According to r2SCAN, an O atom (bonded to 1 In, 1 Ga and 2 Zn; 3.16 Å from the defect) at an O vacancy holding one H (charge -1; as H on metal; the missing O was bonded to 1 In and 2 Zn; nearest metals Zn at 1.9 Å, In at 2.2 Å, Zn at 2.4 Å, Ga at 3.0 Å and Zn at 3.5 Å) in glassy InGaZnO$_4$ (remark: such values missed their lab check; a learned potential made the glass; metals trap two of the electrons, and in HSE06 such forms are almost never as stable as charge +1) has a ¹⁷O quadrupole coupling C_Q (eQV_zz/h) of -2.66 MHz and an EFG tensor asymmetry of 0.57.